Within PET-OMat-S (machine-learned potential), Ni₄S (#114) is found to have an enthalpy of formation of -0.11 eV/atom.
SrMgAu2Ga2 (P-3m1) was studied in r²SCAN, where its enthalpy of formation equals -0.64 eV/atom.